First-principles data

Li2MnBr4 (space group Cmmm) by r2SCAN => maximum local moment m_max 4.50 Bohr magnetons, magnetic polarization J 0.00 T, energy gain of the FM state over the most stable alternative spin configuration -2 meV per magnetic atom
Sr2CuO2F2 (space group I4/mmm) by HSE06 => maximum local moment m_max 0.65 Bohr magnetons, magnetic polarization J 0.00 T
triclinic AgPb2P2O8 (space group P-1) by r2SCAN => maximum local moment m_max 0.45 Bohr magnetons, magnetic polarization J 0.00 T, energy gain of the FM state over the most stable alternative spin configuration -28 meV per magnetic atom
cubic Ce3S4 (space group I-43d) by PBE => maximum local moment m_max 1.06 Bohr magnetons, magnetic polarization J 0.29 T, magnitude of the spin polarisation of the Fermi-level density of states 96 %, energy gain of the FM state over the most stable alternative spin configuration 33 meV per magnetic atom
orthorhombic V2TiS4 (space group Pmna) by r2SCAN => maximum local moment m_max 1.92 Bohr magnetons, magnetic polarization J 0.00 T, energy gain of the FM state over the most stable alternative spin configuration -174 meV per magnetic atom
NbVO4 (space group Cmmm) by r²SCAN+U => maximum local moment m_max 1.52 Bohr magnetons, magnetic polarization J 0.00 T, energy gain of the FM state over the most stable alternative spin configuration -9 meV per magnetic atom
monoclinic Cr3OsO8H2 (space group C2/m) by r2SCAN => maximum local moment m_max 2.47 Bohr magnetons, magnetic polarization J 1.11 T
hexagonal W3BaN6 (space group P6_3/mcm) by r2SCAN => maximum local moment m_max 0.13 Bohr magnetons, magnetic polarization J 0.11 T, magnitude of the spin polarisation of the Fermi-level density of states 20 %, energy gain of the FM state over the most stable alternative spin configuration 4 meV per magnetic atom